Calculated properties

crystal, case, method, result
gaseous BCl2(OSiMe3), name: dichloro(trimethylsiloxy)borane, G0W0@ωB97X-D3(BJ)//ωB97X-D3(BJ), "binding energy of occupied level 13 (counted from the highest, with levels of like energy grouped) 15.7 eV; binding energy of occupied level 14 (counted from the highest, with levels of like energy grouped) 16.3 eV; binding energy of occupied level 15 (counted from the highest, with levels of like energy grouped) 19.1 eV"
N adatom on W(100), "1.2 nitrogen atoms per square nanometre, energetically most favourable site", rev-vdW-DF2, vibrational frequency of N in the fixed host (lowest of three modes) 384 cm⁻¹; vibrational frequency of N in the fixed host (middle of three modes) 392 cm⁻¹; vibrational frequency of N in the fixed host (highest of three modes) 507 cm⁻¹